Computed values

| compound | symmetry | method | result |
|---|---|---|---|
| C₁₀H₈ClCuN₂S | #2 | r2SCAN+rVV10 | mean Bader charge (N) -1.31 e; mean Bader charge (H) 0.10 e; mean Bader charge (Cu) 0.65 e; mean Bader charge (C) 0.19 e; mean Bader charge (S) -0.08 e; mean Bader charge (Cl) -0.70 e |
| La6Pt2Sn | Immm | r2SCAN | mean Bader charge (La) 0.97 e; mean Bader charge (Pt) -1.94 e; mean Bader charge (Sn) -1.94 e |
| La3Pd2Ga2 | Pbcm | r2SCAN | mean Bader charge (La) 1.27 e; mean Bader charge (Pd) -1.12 e; mean Bader charge (Ga) -0.79 e |
| AgAu6In | Amm2 | r2SCAN | mean Bader charge (Ag) 0.22 e; mean Bader charge (Au) -0.19 e; mean Bader charge (In) 0.89 e |
| Na₄CeY₃S₈ | #166 | r2SCAN | mean Bader charge (Na) 0.87 e; mean Bader charge (Ce) 1.87 e; mean Bader charge (Y) 2.04 e; mean Bader charge (S) -1.43 e |
| LuNiH₄ | #63 | r2SCAN | mean Bader charge (Lu) 1.87 e; mean Bader charge (Ni) 0.04 e; mean Bader charge (H) -0.48 e |
| MgAu₈Ga₂ | #2 | r2SCAN | mean Bader charge (Mg) 1.65 e; mean Bader charge (Au) -0.40 e; mean Bader charge (Ga) 0.78 e |
| Ca2MnNpO6 | R-3 | r2SCAN+U | mean Bader charge (Ca) 1.61 e; mean Bader charge (Mn) 1.63 e; mean Bader charge (Np) 2.71 e; mean Bader charge (O) -1.26 e |